At the LAK level, a (110) slab of orthorhombic lithium cyanide (LiCN) in Pnma, orthorhombic (10.1 Å film) shows a theoretical VBM–CBM gap of 5.88 eV. According to r²SCAN, a (100) slab of monoclinic Ag$_{2}$In$_{3}$ in C2/m, monoclinic (4.5 Å film) (remark: doubtful) has an electronic density of states near the Fermi level (within about 0.2 eV) of 0.396 states/eV per atom.